DFT results

Q: What does revPBE give for a nanosheet of WS2 (tungsten sulfide) (+1.5% equibiaxial in-plane strain)?
A: The ionization potential is 5.42 eV.

Task: estimate the PBE result for a nanosheet of GeBiInSe4 (remark: doubtful).
Answer: ionization potential 5.65 eV

Task: estimate the HSE06 result for a nanosheet of ordered CdSe0.5Te0.5 (remark: doubtful: the step to a band edge, which was taken from another method's bands, may not hold here).
Answer: ionization potential 4.94 eV

Q: What does rVV10 give for a sheet of CrMoO6 (remark: doubtful)?
A: The ionization potential is 8.85 eV.